Task: estimate the GGA-PBE result for the Ge_Ga defect in wurtzite gallium arsenide (on 1 of 24 sublattice sites) (remark: doubtful: it includes the strain energy of another functional's geometry).
Answer: substitution energy 1.2 eV

Q: What does rev-vdW-DF2 give for As substituting for Se (site 3 of 3) in NbWSe3Te (P3m1) (under -1% of biaxial strain in the (0001) plane, 1 in 12)?
A: The substitution energy is 1.4 eV.

Q: What does PET-OMat-S (machine-learned potential) give for the B_C defect in wurtzite silicon carbide (on 1 of 18 sublattice sites)?
A: The substitution energy is 1.9 eV.

Q: What does GGA-PBE give for V substituting for Cr in NaCrSe2 (R-3m) (1 in 7)?
A: The substitution energy is -0.1 eV.

Task: estimate the r²SCAN result for the Br_Se defect (next to 3 Bi) in a sheet of Bi3SbSe3Te3 (on 1 of 6 sublattice sites).
Answer: substitution energy 0.1 eV

Q: What does PET-MAD-S 1.6 (machine-learned potential) give for the Ge_In defect (site 1 of 2) in In3GaAl2Sb6 (P-4m2) (on 1 of 6 sublattice sites)?
A: The substitution energy is 0.9 eV.

Q: What does GGA-PBEsol give for the Al_Si defect (next to 2 Si, 3 Ti and 4 Zr) in ZrTiSi2 (Pmn21) (on 1 of 16 sublattice sites)?
A: The substitution energy is 1.0 eV.

Task: estimate the r²SCAN result for the Pb_Li defect (site 2 of 2) in Li3PSe4 (lithium tetraselenophosphate) (I-42m) (on 1 of 12 sublattice sites) (remark: doubtful: it includes the strain energy of another functional's geometry).
Answer: substitution energy 3.1 eV

Task: estimate the LDA result for the Sb_Sn defect in MoSn3S8 (R-3m) (on 1 of 6 sublattice sites).
Answer: substitution energy 0.3 eV

Task: estimate the GGA-PBE result for Pt substituting for Ru in Heusler TiRu2Al (Fm-3m) (1 in 16) (remark: doubtful: it includes the strain energy of another functional's geometry).
Answer: substitution energy -1.4 eV

Q: What does PBEsol+D3 give for the Br_Se defect in Li3PSeS3 (Cm) (on 1 of 8 sublattice sites) (remark: doubtful: it includes the strain energy of another functional's geometry)?
A: The substitution energy is -0.2 eV.

Q: What does PET-OMat-S (machine-learned potential) give for the Mo_Sn defect (next to 6 S) in SnSSe (P3m1) (on 1 of 8 sublattice sites) (remark: doubtful: it includes the strain energy of another functional's geometry)?
A: The substitution energy is 0.1 eV.

Q: What does LDA give for the Sn_Lu defect in LaY2LuO6 (P3m1) (on 1 of 4 sublattice sites) (remark: doubtful: it includes the strain energy of another functional's geometry)?
A: The substitution energy is 6.6 eV.

Task: estimate the r²SCAN result for the As_N defect (site 2 of 4) in Hf3Nb5N8 (Pmm2) (on 1 of 16 sublattice sites) (remark: doubtful: it includes the strain energy of another functional's geometry).
Answer: substitution energy 5.4 eV

Task: estimate the RPBE result for the Ta_Sn defect (site 2 of 3) in SnSiC2 (P3m1) (on 1 of 9 sublattice sites) (remark: doubtful: it includes the strain energy of another functional's geometry).
Answer: substitution energy -0.5 eV

Q: What does MACE-MPA-0 (machine-learned potential) give for the Ge_P defect in a sheet of MnPTe3 (on 1 of 6 sublattice sites)?
A: The substitution energy is -0.6 eV.